First-principles data

compound  symmetry  case  method  remark  result
Ga2Hf5N3  R-3m  face: (0 0 1)  r²SCAN  -  surface energy γ of the (001) face with its energetically favored termination 1.91 J m⁻²; work function of the most stable (001) termination 4.16 eV
Mg5Al7O16  P2/m  -  r²SCAN  the magnetic order is undecided  largest atomic magnetic moment 0.14 μ_B; Js 0.04 T; spin polarization ratio at the Fermi energy (absolute value) 99 %
(101)-oriented La2C2Se surface  C2/c  -  the study of adsorption in HSE06 (starting from r²SCAN's structures)  -  HSE06 ΔE_ads(H) -0.12 eV
TbFeAl  Amm2  (100) surface  r²SCAN  -  surface formation energy 1.40 J m⁻²